First-principles data

[vdW-DF3-opt1] cubic krypton (Kr) in Fm3̄m, #225: E − E_hcp = 0.05 meV/atom
[rev-vdW-DF2] orthorhombic xenon (Xe) in Fmmm, #69: E − E_hcp = 23.84 meV/atom